{"formula": "interstitial-type O defect near the boundary of non-crystalline SiO₂ on non-crystalline InGaZnO₄", "case": "3.2 Å into the amorphous InGaZnO4 from interface 2, bonded to 2 In + 1 O at charge +1, bonded to 3 In + 1 Zn at charge -2", "xc": "HSE", "remark": "one site in one model; a metastable level; this method missed its lab check; includes rebonding", "vertical trap level ET − EV(a-InGaZnO₄) for charge -1 → -2 [eV]": 3.54, "E_relax after vertical transition (-1 → -2) [eV]": 1.95, "vertical trap level ET − EV(a-InGaZnO₄) for charge -2 → -1 [eV]": 0.35, "E_relax after vertical transition (-2 → -1) [eV]": 1.23, "configuration-coordinate difference ΔQ between the -1 and -2 charge states [amu^½ Å]": 11.2}